| Formula | Symmetry | Case | Method | Shortest S–B distance around S (×4) [angstrom] | Force constant k of the S–B stretch (4 nearest B atoms) [eV/Å²] |
|---|---|---|---|---|---|
| zinc-blende boron monophosphide | F4̄3m | S substitutional on P, net charge +1 e | DFT-r2SCAN | 1.99 | 4.3 |